Computed values

Co4PtNi8(100) [C2/m, monoclinic], film 7.8 angstroms in thickness | HSE06 (remark: doubtful: it includes the strain energy of another functional's geometry) | E_surf: 1.8 J m-2
MnCoGe(10-10) [P-62m, hexagonal], film 10.5 angstroms in thickness | MACE-MPA-0 (machine-learned potential) | E_surf: 1.7 J m-2
Li8Pb3(110) [C2/m, monoclinic], film 8.1 angstroms in thickness | SevenNet-0 (machine-learned potential) | E_surf: 0.6 J m-2
Fe4CoPt3(100) [I4/mmm, tetragonal], film 7.5 angstroms in thickness | PET-OMat-S (machine-learned potential) | E_surf: 2.2 J m-2
Hf5Fe4Pd(110) [P4/mmm, tetragonal], film 8.7 angstroms in thickness | SG4 (remark: doubtful: it includes the strain energy of another functional's geometry) | E_surf: 2.3 J m-2
CaPt2AlSi(100) [P4/nmm, tetragonal], film 16.5 angstroms in thickness | r2SCAN | E_surf: 1.2 J m-2
Ca3Sc2HfAs6 [C2/m], (010) surface, 5.9 Å film | optPBE-vdW (remark: doubtful: it includes the strain energy of another functional's geometry) | E_surf: 1.1 J m-2
Hf2CuSi4(001) [Cmcm, orthorhombic], film 3.6 angstroms in thickness | LDA (remark: doubtful: it includes the strain energy of another functional's geometry) | E_surf: 2.1 J m-2